{"formula": "interstitial oxygen near the SiO2/Si(111) heterointerface", "case": "d = 6.2 Å from interface 1 into a-SiO2, bonding: 2 Si (q = 0), 2 Si (q = -2)", "xc": "TASK", "remark": "one site in one model; one charge is only metastable; includes a wider rearrangement of the stack; the defect moves or rebonds away from this site; not converged with the cell's size; its depth differs with its charge; the same calculation in HSE06 missed its lab check", "transition level above valence band of Si (0/-2) [eV]": -0.02}
{"formula": "an O vacancy near the interface of Si4O5N2 on Si(001)", "case": "0.6 Å into the amorphous Si4O5N2 from interface 1", "xc": "HISS", "remark": "one site in one model; a metastable level in HSE06; the same calculation in HSE06 missed its lab check", "transition level above valence band of Si (+2/+1) [eV]": 0.06}
{"formula": "an O vacancy near the interface of HfO2/SiO2 on Si(001)", "case": "0.9 Å into the amorphous HfO2 from interface 3, the second interface of SiO2 with HfO2, at a site bonded to 2 Hf + 1 Si", "xc": "TASK", "remark": "one site in one model; includes a wider rearrangement of the stack; its rebonding leaves an atom further out short of a bond; not converged with the cell's size; a lower structure may be missing; the same calculation in HSE06 missed its lab check", "transition level above valence band of Si (+2/0) [eV]": 0.66}
{"formula": "interstitial hydrogen near the Si3N4/Si(001) heterointerface", "case": "1.5 Å from interface 2 in a-Si3N4, bonded to 1 N for q = +1 and to 1 Si for q = -1", "xc": "HSE06", "remark": "one site in one model; one charge is only metastable; the H stays a proton, with its electrons on the stack's own atoms; this method missed its lab check", "transition level above valence band of Si (+1/0) [eV]": 1.99, "transition level below conduction band of Si (+1/0) [eV]": -0.87, "transition level above valence band of amorphous Si3N4 (+1/0) [eV]": 3.46, "transition level below conduction band of amorphous Si3N4 (+1/0) [eV]": 0.98}
{"formula": "near-interfacial V_Si center in a HfO2-on-Si(001) stack", "case": "0.3 Å into the Si from interface 2, the lower (001) face of Si against HfO2, at a site bonded to 2 O + 2 Si", "xc": "HSE06", "remark": "one site in one model; one charge is only metastable; the defect moves or rebonds away from this site; includes a wider rearrangement of the stack; this method missed its lab check", "transition level above valence band of Si (+2/+1) [eV]": 1.29, "transition level below conduction band of Si (+2/+1) [eV]": -0.16, "transition level above valence band of amorphous HfO2 (+2/+1) [eV]": 4.16, "transition level below conduction band of amorphous HfO2 (+2/+1) [eV]": 1.40, "transition level above valence band of Si (+1/0) [eV]": -0.95, "transition level below conduction band of Si (+1/0) [eV]": 2.07}
{"formula": "near-interfacial V_Si center in a Si2N2O-on-Si(001) stack", "case": "0.9 Å into the Si from interface 2, at a site bonded to 1 N + 1 O + 2 Si", "xc": "HISS", "remark": "one site in one model; one charge is only metastable; includes a wider rearrangement of the stack; the carrier is trapped on other atoms nearby; the same calculation in HSE06 missed its lab check", "transition level above valence band of Si (-1/-2) [eV]": 1.73}
{"formula": "near-interface V_O in a ZrO2/SiO2/Si(001) heterostructure", "case": "a-ZrO2 region, 0.1 Å from interface 3 (second interface of SiO2 with ZrO2), 1-fold Si, 2-fold Zr coordinated", "xc": "r2SCAN", "remark": "one site in one model; one charge is only metastable; the same calculation in HSE06 missed its lab check", "transition level above valence band of Si (+1/0) [eV]": -0.94}
{"formula": "a Si vacancy near the interface of Al2O3 on Si(001)", "case": "8.6 Å into the Si from interface 2, the lower (001) face of Si against Al2O3, at a site bonded to 4 Si", "xc": "r2SCAN", "remark": "one site in one model; one charge is only metastable; a nearby site is lower; a lower state of another sort isn't counted; not converged with the cell's size; the same calculation in HSE06 missed its lab check", "transition level above valence band of Si (-1/-2) [eV]": 0.85, "transition level above valence band of Si (-2/-3) [eV]": 0.81}